| crystal | case | theory | remark | forward reaction barrier from the adsorbed state [eV] | transition-state energy relative to the separated reactants [eV] |
|---|---|---|---|---|---|
| α-cristobalite SiO2(101) with 4.9 single silanols per nm² | reaction O-Mg(C5H5)* + NH3 → O-Mg(NH2)* + CpH (co-reactant's ligand exchange; following O-H* + MgCp2 → O-Mg(C5H5)* + CpH; the grafted Mg is bonded to one O and one OH of the surface), 1.63 nm² cell | rev-vdW-DF2//r2SCAN+rVV10 | r2SCAN+rVV10 missed its lab check on barriers | 1.28 | 0.24 |